Calculated properties

[r²SCAN] Ba2Si3Te2O12 (Fdd2), (101) surface (remark: perhaps lowered by a distortion): specific surface energy = 0.84 J m⁻²
[r²SCAN] (1 3 1) Sc3CS2 surface (No. 12): specific surface energy = 0.88 J m⁻²
[r²SCAN] (1 1 3) In8Sn2O15 surface (No. 15): specific surface energy = 0.77 J m⁻²
[r2SCAN+rVV10] (01-15) PbBi2Te2Se2 surface (No. 166): specific surface energy = 0.51 J m⁻²
[r²SCAN] (1 1 0) ordered CaZr0.5Ti0.5SiO5 surface (No. 2): specific surface energy = 0.85 J m⁻²
[r2SCAN+U] (1 1 1) trirutile nickel tantalate surface: specific surface energy = 1.36 J m⁻²
[r2SCAN+rVV10] CdTiSnSe4Br2 (P3m1), (11-20) surface: specific surface energy = 0.50 J m⁻²
[r2SCAN+rVV10] (0 0 1) CsAu3Ga4 surface (No. 123): specific surface energy = 0.41 J m⁻²
[LDA] (0001) hexagonal U2Mo surface: specific surface energy = 2.53 J m⁻²
[r2SCAN+rVV10] (2 1 0) CsSrAsSe4 surface (No. 19): specific surface energy = 0.28 J m⁻²
[r²SCAN] (1 0 3) MgGaAlGeAs4 surface (No. 82): specific surface energy = 0.78 J m⁻²
[r2SCAN+rVV10] (3 3 1) SnPo surface (No. 225): specific surface energy = 0.42 J m⁻²
[r²SCAN] (2 0 1) ZnSi2As2Te2 surface (No. 113) (remark: perhaps lowered by a distortion): specific surface energy = 0.51 J m⁻²
[r²SCAN] (2 1 0) CoNi surface (No. 221) (remark: perhaps lowered by a distortion): specific surface energy = 2.35 J m⁻²
[r²SCAN] Zr7NbMo (R3), (0001) surface: specific surface energy = 1.80 J m⁻²
[r²SCAN] (1 0 2) ZnAl2GeN4 surface (No. 82): specific surface energy = 2.26 J m⁻²